Computed values

Q: What does r2SCAN meta-GGA give for W on Pt's site at the intrinsic stacking fault on (111) in Pt [Fm-3m] (remark: this method missed its lab check)?
A: The Δγ per 1% of sites (dilute random solution estimate) is -6.0 mJ/m².

Task: estimate the r2SCAN+rVV10 result for isolated Ni atom on free-standing monolayer 1H-MoS2 containing a tilt grain boundary of misorientation angle 21.8° made of 5- and 7-membered rings with Mo-Mo homoelemental bonds (relaxed adsorption geometry) (remark: this method missed its lab check).
Answer: normal distance to the central plane of the 2D layer 1.09 Å

Task: estimate the r2SCAN meta-GGA result for an O atom (bonded to 3 In; 2.82 Å from the defect) at an O vacancy (charge +2; the missing O was bonded to 3 In; nearest metals In at 2.0 Å, In at 2.3 Å, In at 2.7 Å, In at 3.2 Å and In at 3.3 Å) in non-crystalline In-Zn oxide of metal composition In:Zn = 5:1 (remark: such values missed their lab check; a learned potential made the glass; the sign means little, as η is near 1).
Answer: ¹⁷O quadrupolar coupling constant C_Q -2.65 MHz and asymmetry parameter η of the electric field gradient tensor 0.99

Task: estimate the optB88-vdW//rev-vdW-DF2 result for CH3CH adsorbed on the Co/Si-terminated CoSi(100) surface (remark: the same calculation in rev-vdW-DF2 missed its lab check).
Answer: formation energy relative to CH4(g) and H2(g) 1.32 eV

Task: estimate the r2SCAN + a Boltzmann-Landauer line model result for a polycrystalline C11b MoSi2 interconnect line with a 1 nm nonconducting liner (trench twice as deep as wide, 295 K, diffuse walls, grain length three times the conductor's width) (remark: not checked against measurements; some of the line model's inputs missed their lab checks; the grain boundaries' resistance may depend on the cell; the grain boundaries' resistance may not be converged).
Answer: line resistance per unit length at 12 nm trench width 7000 Ω/μm

Task: estimate the LAK on r2SCAN geometries result for an O atom (bonded to 3 In; 3.67 Å from the defect) at interstitial H (charge -1; as H on metal; nearest metals Zn at 1.7 Å, In at 1.9 Å, In at 2.9 Å, Zn at 3.1 Å and In at 3.5 Å) in amorphous oxide with a metal composition of In:Ga:Zn = 5:1:3 (remark: such values missed their lab check; a learned potential made the glass; usually not the lowest form at this charge; includes a lasting rearrangement of the glass).
Answer: ¹⁷O quadrupolar coupling constant C_Q 4.11 MHz

Task: estimate the r2SCAN+rVV10 result for ZrO2 (polar orthorhombic Pca2₁) doped with Mg on 3.12% of the cation sublattice and charge-balanced by vacancies on 1.56% of O sites (-2% biaxially strained (001) film, disorder represented by a single Zr31MgO63 SQS, concerted polarization flip, polar and spacer layers exchanging roles) (remark: not checked against measurements).
Answer: switching barrier Eb 48.3 meV per formula unit, relative energy of the reversed state (initial state = 0, dopants not redistributed) 25.6 meV per formula unit and spontaneous polarisation along c, taken as half the switched charge 56.0 μC cm⁻²

Q: What does r2SCAN-D4//ωB97X-D3(BJ) give for the gas-phase dissociative electron attachment e⁻ + NiPr2 → NiPr + iPr⁻ (parent molecule: diisopropylaminyl radical) (remark: not checked against measurements)?
A: The 0 K thermochemical limit for the reaction is 3.26 eV.